Computed values

## Ru₄MoHf₅ [P4/mmm, no. 123], (101) facet, 12.6 Å thick film
vdW-DF-C09 results
remark: doubtful: it includes the strain energy of another functional's geometry
γ_surf: 3.3 J/m2

## Mo₄V [C2/m, no. 12], (100) facet, 18.9 Å thick film
PET-OMat-S (machine-learned potential) results
γ_surf: 2.8 J/m2

## Zn₄Cu₃Au [P4/mmm, no. 123], In(Zn), 1-in-16 replacement
r2SCAN results
electronic density of states near the Fermi level (within about 0.4 eV): 0.234 states/eV per atom

## CoHfSi [Pnma, no. 62], (001) facet, 7.0 Å thick film
PBEsol+DMFT results
theoretical electronic band gap: 0.0 eV